First-principles data

r²SCAN predicts that LaYPd6 in P4/mmm has a ħω_p (intraband, unscreened) of 4.27 eV, an energy of the lowest plasmon mode of 1.04 eV, a transparency window width above the plasmon energy of 0.00 eV, a solar-weighted absorptance of an optically thick sample of 52 %, a visible light transmittance of a 10 nm film of 20 % and a hyperbolic window width of 0.00 eV.